{"formula": "SnSeTe", "case": "freestanding sheet, +3.6% biaxial strain in its plane", "xc": "r2SCAN", "mean in-plane 2D stress (positive = tensile) [N/m]": 2.241}
{"formula": "ordered W₀.₅Mo₀.₅Se₂", "case": "freestanding sheet, +3% biaxial strain in its plane", "xc": "LDA", "mean in-plane 2D stress (positive = tensile) [N/m]": 4.066}
{"formula": "GeSSe", "case": "sheet, -3% biaxial strain in its plane", "xc": "PBE", "mean in-plane 2D stress (positive = tensile) [N/m]": -2.716}
{"formula": "C", "case": "freestanding sheet, +1% biaxial strain in its plane", "xc": "PBEsol", "mean in-plane 2D stress (positive = tensile) [N/m]": 4.069}
{"formula": "In4Se3S", "case": "sheet, +4% biaxial strain in its plane", "xc": "PBE", "mean in-plane 2D stress (positive = tensile) [N/m]": 2.180}